Sr4AsSe2Cl [I4/mmm]
functional: r2SCAN+rVV10
average Bader volume of Sr: 19.9 Å3
average Bader volume of As: 45.4 Å3
average Bader volume of Se: 41.8 Å3
average Bader volume of Cl: 33.8 Å3

Mg2HfZr2 [I4/mmm]
functional: DFT (r2SCAN)
E_f: -0.02 eV/atom